With DFT-r2SCAN, we obtain for B-site Be (Be_B) in calcite-type GaBO3 [R-3c, no. 167] (1 in 8) a net spin magnetic moment per cell of 1 μB and a largest on-site spin moment of 0.151 μB.

Calculations on a neutral Na vacancy (site 2 of 2) in NaO [P-62m] (36-atom cell) with DFT-PBE yield a net spin magnetic moment per cell of 0.945 μB and a largest on-site spin moment of 0.105 μB.